When CaHK3O8P2 (C2/m) is calculated with r²SCAN, the single-crystal elastic constant C46 is -7.5 GPa.

We ran r2SCAN shifted to the HSE06 gap on Li2SrSbH (Cmcm) and found that its RI (long-wavelength limit) is 2.68, its high-frequency dielectric constant ε_∞ is 7.20, its 589 nm refractive index is 3.17, its static electronic birefringence is 0.114, its optical anisotropy Δn (589 nm) is 0.315 and its absorption threshold for vertical transitions at α = 1 μm⁻¹ is 1.98 eV.

When GeLi3O8Rh3 (R-3m) is calculated with r²SCAN, the mean net atomic charge of Li from Bader analysis is 0.91 e, the mean net atomic charge of Rh from Bader analysis is 1.32 e, the mean net atomic charge of Ge from Bader analysis is 2.43 e and the mean net atomic charge of O from Bader analysis is -1.14 e.

We ran r²SCAN on Sr5Zn3 (P4/mmm) and found that its mean Bader basin volume V_Bader of Sr is 28.5 Å3 and its mean Bader basin volume V_Bader of Zn is 46.9 Å3.

We ran r²SCAN on RuRh7 (Fm-3m) and found that its calculated bandgap energy is 0.00 eV.

When AlHf3N (Cmcm) is calculated with r²SCAN, the Hf 5d projected DOS at the Fermi level (states/eV per Hf atom) is 0.65, the Al 3p projected DOS at the Fermi level (states/eV per Al atom) is 0.15 and the N 2p projected DOS at the Fermi level (states/eV per N atom) is 0.053.

We ran r²SCAN on InPtSc (Pnma) and found that its colour parameter L* is 77, its colour parameter a* is -1, its yellowness (b*) is 3 and its C* value in CIELAB color space is 3.

When Hg3Rb2S8Sn2 (P2_1/c) is calculated with r2SCAN+rVV10, the single-crystal elastic constant C44 is 9.5 GPa, the single-crystal elastic constant C55 is 6.5 GPa, the single-crystal elastic constant C66 is 7.6 GPa, the single-crystal elastic constant C15 is 0.2 GPa, the single-crystal elastic constant C25 is -1.8 GPa and the single-crystal elastic constant C35 is -1.3 GPa.